Simulation summary

At the PBEsol level, NaO (P4<sub>2</sub>/mnm) shows a 589 nm reflectivity of 6.694 %, a real refractive index (589 nm) of 1.698, an imaginary part of the refractive index at 589 nm of 0.007, a real refractive index (193 nm) of 1.708 and an imaginary part of the refractive index at 193 nm of 0.496.
At the HSE06 level, BaSn<sub>2</sub>S<sub>3</sub> (I4/mmm) shows a 589 nm reflectivity of 41.87 %, a real refractive index (589 nm) of 4.446, an imaginary part of the refractive index at 589 nm of 0.966, a real refractive index (193 nm) of 1.605 and an imaginary part of the refractive index at 193 nm of 1.206.
At the r2SCAN level, Na<sub>2</sub>ZnOTe (P4/mmm) shows a 589 nm reflectivity of 21.43 %, a real refractive index (589 nm) of 2.613, an imaginary part of the refractive index at 589 nm of 0.500, a real refractive index (193 nm) of 1.614 and an imaginary part of the refractive index at 193 nm of 1.643.
At the TASK level, CaNbO<sub>3</sub> (R-3c) shows a 589 nm reflectivity of 51.07 %, a real refractive index (589 nm) of 0.309, an imaginary part of the refractive index at 589 nm of 0.902, a real refractive index (193 nm) of 2.428 and an imaginary part of the refractive index at 193 nm of 1.096.
At the HSE06+BSE level, YBiO<sub>2</sub>F<sub>2</sub> (P-4m2) shows a 589 nm reflectivity of 14.50 % and a real refractive index (589 nm) of 2.230.
According to PBE0-1/3, LaAgF4 (P4/mmm) has a 589 nm reflectivity of 4.064 %, a real refractive index (589 nm) of 1.505, an imaginary part of the refractive index at 589 nm of 0.000, a real refractive index (193 nm) of 1.597 and an imaginary part of the refractive index at 193 nm of 0.000.
According to TM, Be<sub>4</sub>TeO<sub>3</sub> (Amm2) has a 589 nm reflectivity of 17.39 %, a real refractive index (589 nm) of 2.412, an imaginary part of the refractive index at 589 nm of 0.191, a real refractive index (193 nm) of 2.033 and an imaginary part of the refractive index at 193 nm of 1.519.